DFT results

With rev-vdW-DF2//r2SCAN+rVV10, we obtain for the reaction Si3H8(g) → SiH(SiH3)2* + H* (dissociative adsorption) at the two atoms of one dimer (bare Ge and bare Ge) on clean Si(001)-(2×1) (2.36 nm² cell) (remark: r2SCAN+rVV10 missed its lab check on barriers) an energy barrier measured from the adsorbed state of 0.56 eV, a saddle-point energy relative to the separated reactants of -0.20 eV, a backward reaction barrier of 1.67 eV and an effective energy barrier (largest climb from any state to any later state on the path) of 0.56 eV.
Calculations on the surface reaction hfac(ads) → CF3C(O)CC(CF3)O(ads) + H(ads) on Ir(111) (hfac: hexafluoroacetylacetonate) with optB88-vdW//rev-vdW-DF2 (remark: the same calculation in rev-vdW-DF2 missed its lab check) yield an Ea from the adsorbed reactant of 0.78 eV.
With ωB97M-V//PBE0-D3(BJ), we obtain for the gas-phase reaction TaCl5 + H2O → TaCl4(OH) + HCl (remark: not checked against measurements) a 298 K reaction enthalpy of -10.7 kJ mol⁻¹, a Gibbs free energy change of the reaction at 298 K and 1 bar of -14 kJ mol⁻¹, a Gibbs free energy change of the reaction at 500 K and 1 bar of -16 kJ mol⁻¹ and a Gibbs free energy change of the reaction at 700 K and 1 bar of -20 kJ mol⁻¹.
With r2SCAN-D4//ωB97X-D3(BJ), we obtain for dissociative electron attachment to gas-phase Ir(OAc)2 yielding rearranged Ir(OAc)⁻ and OAc (remark: not checked against measurements; a ground state's spin is unsure) a thermochemical reaction threshold ΔE(0 K) of 3.04 eV.
Calculations on atomic Cl adlayer on W(110) (1.14 nm² cell) with rev-vdW-DF2 (remark: at best metastable in rev-vdW-DF2; lies above a mixture of thinner and denser layers in rev-vdW-DF2) yield a Φ(θ = 13.2 nm⁻²) of 5.38 eV and an average net Bader charge on each adsorbate at 13.2 nm^-2 of -0.49 e.
With RPBE//rev-vdW-DF2, we obtain for HN(CH3)2(ads) on HfN(100) with Hf/N termination (remark: the same calculation in rev-vdW-DF2 missed its lab check; the program warned about an electronic state) an adsorption energy ΔE_ads (exothermic negative) of -0.36 eV and a formation energy w.r.t. CH4(g) + NH3(g) + H2(g) of 1.83 eV.
With ωB97M-V//ωB97X-D3(BJ), we obtain for the gas-phase dissociation MoCp(CO)(NO)⁻ → MoCp(CO) + NO⁻ (remark: not checked against measurements; a ground state's spin is unsure) a dissociation energy at 0 K of 4.41 eV.
With rev-vdW-DF2, we obtain for the reaction SiCl3CH3* → CH3* + SiCl3* on Si-terminated HfSi(210) (axes b < c < a) (remark: this method missed its lab check; only an estimate, as no saddle converged) an Ea from the adsorbed reactant of 0.80 eV and a transition-state energy referenced to the vapor-phase reactant of 0.09 eV.